First-principles data

Task: estimate the r2SCAN result for Hf2GeN (P63/mmc) (-2.4% biaxial strain in the (0001) plane).
Answer: lowest optical phonon at the zone centre (negative if imaginary) 62.08 cm⁻¹

Q: What does vdW-DF2 give for Sc4Te3 (R-3m, rhombohedral)?
A: The lowest optical phonon at the zone centre (negative if imaginary) is 57.43 cm⁻¹.

Task: estimate the PBEsol result for HgLi2SiTe4 (I-42m, tetragonal).
Answer: lowest optical phonon at the zone centre (negative if imaginary) 30.49 cm⁻¹

Task: estimate the PBEsol result for Ga2CuAgO4 (P-6m2, hexagonal) (P = 4.5 GPa).
Answer: lowest optical phonon at the zone centre (negative if imaginary) 41.07 cm⁻¹

Q: What does GAM give for CoCrTa2 (Fm-3m, cubic)?
A: The lowest optical phonon at the zone centre (negative if imaginary) is 167.9 cm⁻¹.

Task: estimate the PET-OMat-S+D3(BJ) (machine-learned potential) result for caesium hexafluorobromate (R-3m, rhombohedral).
Answer: lowest optical phonon at the zone centre (negative if imaginary) 22.01 cm⁻¹

Q: What does PBEsol give for CuLi2P (F-43m, cubic)?
A: The lowest optical phonon at the zone centre (negative if imaginary) is 179.7 cm⁻¹.

Q: What does PBEsol give for CrB-type NbB (Cmcm) (+1.6% biaxial strain in the (001) plane, other dimensions held)?
A: The lowest optical phonon at the zone centre (negative if imaginary) is 213.7 cm⁻¹.

Q: What does SevenNet-0 (machine-learned potential) give for ordered Mg0.75Zn0.25Se (Cmmm, orthorhombic)?
A: The lowest optical phonon at the zone centre (negative if imaginary) is 57.70 cm⁻¹.

Q: What does PBEsol give for Zn3SSeTe (Cm, monoclinic)?
A: The lowest optical phonon at the zone centre (negative if imaginary) is 59.47 cm⁻¹.

Task: estimate the MACE-MPA-0 (machine-learned potential) result for Al4Ga2CuY (P4/mmm, tetragonal).
Answer: lowest optical phonon at the zone centre (negative if imaginary) 67.79 cm⁻¹

Q: What does SOGGA give for BSi2As (I-42d, tetragonal) ((100) plane strained biaxially by -0.5%)?
A: The lowest optical phonon at the zone centre (negative if imaginary) is 138.3 cm⁻¹.